Crystal, Space group, Functional, Result, lab value
GeS4Zn2, I-42m, r2SCAN meta-GGA, ρ 3.71 g/cm^3; decomposition energy ΔEd (compound minus competing phases) 7 meV per atom; atomization energy per atom 3.39 eV/atom, -
As3NaRbRu3, P4mm, r2SCAN+rVV10, ρ 6.25 g/cm^3; decomposition energy ΔEd (compound minus competing phases) 33 meV per atom; atomization energy per atom 4.34 eV/atom; density of states at the Fermi level 0.35 per eV per atom, -
AsCaCu, P6_3/mmc, r2SCAN+rVV10, ρ 5.05 g/cm^3; atomization energy per atom 4.08 eV/atom, -
Hg2Pt, P4/mmm, DFT (PBE), ρ 14.28 g/cm^3; decomposition energy ΔEd (compound minus competing phases) 27 meV per atom; atomization energy per atom 2.04 eV/atom; density of states at the Fermi level 0.33 per eV per atom, "density = 15.6 g/cm³ (Hg2Pt type, tetragonal, calculated from lattice parameters)"